First-principles data

## orthorhombic ordered K₀.₅Na₀.₅AuSe [Amm2], neutral Se on the Au site, 24 atoms per supercell
r2SCAN results
maximum displacement of a host atom from its unrelaxed position: 0.566 angstrom